Calculations on Hf2TeSeS8 [P-1, no. 2] with r²SCAN+D3(BJ) (remark: doubtful: the cell and its end members may not have kept one structure) yield an energy of mixing from HfTeS4 and HfSeS4 in the C2/m structure of 4.808 meV/atom.